Calculated properties

When tetragonal HfZr2GeO8 (I-42m) is calculated with AM05, the E_mix (ref. Zr3GeO8 and Hf3GeO8, both I-42m) is -0.859 meV atom⁻¹.